With r²SCAN, we obtain for orthorhombic tridymite (O₂Si) in C222₁ (uniaxial [010] strain of +3%) a hole effective mass m_h* harmonically averaged over directions of 4.288 m0, a strain energy of 2.972 meV per atom and a uniaxial stress σ (positive in tension) of 2.240 GPa.
Calculations on tetragonal AlCu₂GaTe₄ in I-4 with PBEsol yield a hole effective mass m_h* harmonically averaged over directions of 0.164 m0.
Calculations on tetragonal Cu₈O₃S in P-42m with PBE yield a hole effective mass m_h* harmonically averaged over directions of 0.353 m0.
With BLYP, we obtain for cubic F₆K₂Si in Fm-3m (ε = +1.6% along [001], all other strain components zero) (remark: doubtful) a hole effective mass m_h* harmonically averaged over directions of 5.385 m0.
Calculations on GeF2 in Pnma (+0.75% biaxial strain in the (001) plane) with revPBE+D3(BJ) (remark: doubtful) yield a hole effective mass m_h* harmonically averaged over directions of 5.804 m0.
With LDA, we obtain for HfZrTi2O8 in Amm2 (remark: doubtful) a hole effective mass m_h* harmonically averaged over directions of 1.134 m0.
Calculations on monoclinic AgCl₄Sb in C2/m with vdW-DF-cx (remark: doubtful) yield a hole effective mass m_h* harmonically averaged over directions of 2.086 m0.
With GFN1-xTB (tight binding), we obtain for Mo2SSe3 in P3m1 (+1.2% uniaxial strain along [0001]) (remark: doubtful: it relaxed to a cell whose proportions differ from the given one's by over 8%) a hole effective mass m_h* harmonically averaged over directions of 1.479 m0, a strain energy of 0.621 meV per atom and a uniaxial stress σ (positive in tension) of 0.801 GPa.